| compound | symmetry | case | theory | near-Fermi-level density of states (DOS, window half-width ≈ 0.2 eV) [states/eV per atom] | average Fermi velocity [10⁵ m/s] | strain energy [meV per atom] | mean in-plane normal stress in the tension-positive convention [GPa] |
|---|---|---|---|---|---|---|---|
| NiCuTe | F-43m | -3% biaxial strain in the (001) plane, other dimensions held | r²SCAN | 0.460 | 6.601 | 24.63 | -8.557 |